First-principles data

When a Cd-for-Nb substitution in rhombohedral lithium niobate (space group No. 161) is calculated with HSE06 (remark: this charge state isn't settled), the distance from the Cd atom to its nearest neighbour, O (charge -4) is 2.15 Å and the displacement of the Cd atom from the lattice site (charge -4) is 0.01 Å.

When a Cd-for-Zr substitution in zircon (ZrSiO4) is calculated with r²SCAN (remark: this charge state isn't settled), the distance from the Cd atom to its nearest neighbour, O (charge +1) is 2.06 Å and the displacement of the Cd atom from the lattice site (charge +1) is 0.30 Å.